| Formula | Space group | Functional | Result |
|---|---|---|---|
| CaPd2Ge2 | I4/mmm | r²SCAN | D_calc 7.05 g/cm³; formation energy ΔEcp relative to the most competing phases -34 meV/atom; E_coh per atom 4.34 eV per atom; N(EF) 0.50 per eV per atom |
| La2TcH6 | Fm-3m | r²SCAN | D_calc 5.93 g/cm³; E_coh per atom 3.74 eV per atom; N(EF) 0.491 per eV per atom |
| Ca3Ni2Ge3 | Cmcm | r²SCAN | D_calc 4.77 g/cm³; formation energy ΔEcp relative to the most competing phases 36 meV/atom; E_coh per atom 3.99 eV per atom; N(EF) 0.65 per eV per atom |
| Nb2Os | I4/mmm | r²SCAN | D_calc 12.49 g/cm³; formation energy ΔEcp relative to the most competing phases 71 meV/atom; E_coh per atom 7.23 eV per atom; N(EF) 0.61 per eV per atom |
| ZrRuSi | P-62m | r2SCAN+rVV10 | D_calc 7.74 g/cm³; formation energy ΔEcp relative to the most competing phases 8 meV/atom; E_coh per atom 6.83 eV per atom; N(EF) 0.42 per eV per atom |
| RbAuH2 | P63/mmc | r²SCAN | D_calc 4.75 g/cm³; E_coh per atom 2.48 eV per atom |
| KOCN | Pbcm | r²SCAN | D_calc 2.10 g/cm³; E_coh per atom 5.11 eV per atom |
| Li2ZnSiS4 | Pmn21 | r²SCAN | D_calc 2.53 g/cm³; formation energy ΔEcp relative to the most competing phases 11 meV/atom; E_coh per atom 3.81 eV per atom |